* Mo2C in Pbcn, B trapped at a vacancy of C, B next to 6 Mo: PBEsol on rescaled r²SCAN geometries (remark: not checked against measurements) binding energy of interstitial B to the vacancy (positive if they attract, without zero-point energy) 1.69 eV, binding energy of interstitial B to the vacancy (positive if they attract, with zero-point energy from r2SCAN) 1.68 eV
* Si2 V1 in P6222, no. 180, one B atom captured by the Si monovacancy, B coordinated by 5 Si and 5 V: r²SCAN+rVV10 on rescaled r²SCAN geometries (remark: not checked against measurements) binding energy of interstitial B to the vacancy (positive if they attract, without zero-point energy) 2.35 eV, binding energy of interstitial B to the vacancy (positive if they attract, with zero-point energy from r2SCAN) 2.42 eV
* Si2 Ta1 in P6222, no. 180, one B atom captured by the Ta monovacancy, boron with 4 Si in its first coordination shell: r²SCAN (remark: not checked against measurements) binding energy of interstitial B to the vacancy (positive if they attract, without zero-point energy) 0.70 eV, binding energy of interstitial B to the vacancy (positive if they attract, with zero-point energy) 0.70 eV